Q: What does r2SCAN meta-GGA give for Zn substituting for In in Rh2PtIn in P4/mmm (1 in 8)?
A: The energy of substitution is 0.35 eV.

Q: What does r2SCAN meta-GGA give for substitutional indium on the thallium site in Tl2Pt2O7 in Fd-3m, #227 (1 out of 8)?
A: The energy of substitution is -2.41 eV.

Q: What does r2SCAN+SOC give for substitutional barium on the strontium site in Sr2CaPt7Si2 in C2/m, #12 (1 out of 6) (remark: doubtful: it includes the strain energy of another functional's geometry)?
A: The energy of substitution is 0.38 eV.

Q: What does vdW-DF3-opt2 give for Cl substituting for Se (next to 1 Ge, 3 Li and 2 Zr) in Li2GeZrSe4 in P2/m (1 in 16) (remark: doubtful: it includes the strain energy of another functional's geometry)?
A: The energy of substitution is -0.62 eV.

Q: What does LAK give for substitutional cadmium on the aluminum site in AlSb in Pa-3, #205 (1 out of 16) (remark: doubtful: it includes the strain energy of another functional's geometry)?
A: The energy of substitution is 0.35 eV.

Task: estimate the DFT-LDA result for substitutional palladium on the copper site (next to 4 Ag and 8 Al) in AgCu3Al12 in Fmmm, #69 (1 out of 6) (remark: doubtful: it includes the strain energy of another functional's geometry).
Answer: energy of substitution -1.35 eV

Task: estimate the DFT-LDA result for Mg substituting for Ag in W4Ag in I4/m (1 in 5) (remark: doubtful: it includes the strain energy of another functional's geometry).
Answer: energy of substitution -0.88 eV

Q: What does WC give for substitutional gallium on the gold site (14-fold site) in Mg4Au3Cu in R-3m, #166 (1 out of 12) (remark: doubtful: it includes the strain energy of another functional's geometry)?
A: The energy of substitution is 0.95 eV.